rhombohedral La4Tl3 (R-3) / DFT (PBEsol) / density: 9.216 g/cm³ / mean distance to the closest neighbouring atom: 3.232 Å / lattice constant a: 14.66 Å / lattice constant c: 6.785 Å / mean bond length between the Tl site and its 10 nearest neighbours: 3.422 Å
CaB4O7 (Cmcm) / DFT (PBEsol) / density: 3.274 g/cm³ / mean distance to the closest neighbouring atom: 1.523 Å / lattice constant a: 11.03 Å / lattice constant b: 6.905 Å / lattice constant c: 5.205 Å / mean bond length between the Ca site and its 5 nearest neighbours: 2.284 Å
orthorhombic Pb4GaTaO8 (Cmmm) / r2SCAN meta-GGA / density: 9.970 g/cm³ / mean distance to the closest neighbouring atom: 2.136 Å / lattice constant a: 5.572 Å / lattice constant b: 12.96 Å / lattice constant c: 5.567 Å / mean bond length between the Pb site and its 9 nearest neighbours: 2.749 Å
hexagonal Ta2RuAl3 (P6_3/mmc) / r2SCAN meta-GGA / density: 9.864 g/cm³ / mean distance to the closest neighbouring atom: 2.649 Å / lattice constant a: 5.118 Å / lattice constant c: 8.074 Å / mean bond length between the Ru site and its 6 nearest neighbours: 2.512 Å
trigonal Ge2PbS3 (P-3m1) / r2SCAN meta-GGA / density: 5.691 g/cm³ / mean distance to the closest neighbouring atom: 2.760 Å / lattice constant a: 3.933 Å / lattice constant c: 9.770 Å / mean bond length between the Pb site and its 6 nearest neighbours: 2.946 Å
trigonal CdCo7O8 (P3m1) / r2SCAN meta-GGA (remark: not the ground state) / density: 5.538 g/cm³ / mean distance to the closest neighbouring atom: 1.973 Å / lattice constant a: 3.271 Å / lattice constant c: 21.13 Å / mean bond length between the Co site and its 4 nearest neighbours: 1.974 Å
rhombohedral TaNb2WC4 (R3m) / r2SCAN meta-GGA / density: 11.31 g/cm³ / mean distance to the closest neighbouring atom: 2.208 Å / lattice constant a: 3.145 Å / lattice constant c: 30.77 Å / mean bond length between the Ta site and its 6 nearest neighbours: 2.219 Å
monoclinic NaBiTi2O6 (bismuth sodium titanate) (C2/m) / HSE06 hybrid DFT / density: 4.597 g/cm³ / mean distance to the closest neighbouring atom: 1.930 Å / lattice constant a: 10.80 Å / lattice constant b: 5.404 Å / lattice constant c: 5.642 Å / β angle of the conventional unit cell: 111.7 °; vs experimental value: Na0.5Bi0.5TiO3 (alloy, rhombohedral perovskite, R3c): density 6.01 g/cm³ (ceramic, X-ray density, powder XRD Rietveld)
rhombohedral KNaBa2Br6 (R3) / HSE06 hybrid DFT / density: 3.365 g/cm³ / mean distance to the closest neighbouring atom: 3.107 Å / lattice constant a: 8.075 Å / lattice constant c: 21.40 Å / mean bond length between the Na site and its 6 nearest neighbours: 3.065 Å
TlTe (I4/mcm) / r2SCAN meta-GGA / density: 8.017 g/cm³ / mean distance to the closest neighbouring atom: 3.096 Å / lattice constant a: 8.629 Å / lattice constant c: 7.387 Å / mean bond length between the Te site and its 2 nearest neighbours: 2.910 Å; vs experimental value: TlTe (tetragonal, I4/mcm): density 8.42 g/cm³
K4LiCuAsP (Cm) / HSE06 hybrid DFT / density: 2.428 g/cm³ / mean distance to the closest neighbouring atom: 2.835 Å / lattice constant a: 7.786 Å / lattice constant b: 9.992 Å / lattice constant c: 5.854 Å / β angle of the conventional unit cell: 91.94 °
B2 lanthanum bismuthide / r2SCAN meta-GGA / density: 8.709 g/cm³ / mean distance to the closest neighbouring atom: 3.506 Å / lattice constant a: 4.048 Å / mean bond length between the Bi site and its 8 nearest neighbours: 3.506 Å